Calculated properties

- Fe2PdMn (P3m1), +2% biaxial strain in the (0001) plane: rVV10 (remark: not the ground state; doubtful) density of states within about 0.2 eV of the Fermi level 1.263 states/eV per atom, mean Fermi velocity 2.460 10⁵ m/s, spin polarisation near the Fermi level -24.36 %, largest spin moment on one atom 2.643 μB, energy relative to the unstrained cell -8.915 meV/atom, mean in-plane stress, positive in tension 4.559 GPa